At the rev-vdW-DF2 level, CF2 adsorbed on the clean TaC(100) surface (coverage 0.78 per nm², reacted: split into CF (on C and Ta) and F (on Ta), 1 C-F bond opened) (remark: the same calculation in r2SCAN+rVV10 missed its lab check; other products may be lower) shows a reactive adsorption energy from the gas (negative if exothermic) of -3.75 eV.